First-principles data

formula, symmetry, theory, rigidity modulus [GPa], Young's modulus (Y) [GPa]
CsFeBP3O11, "Pnma, #62", r2SCAN+U, 47, 120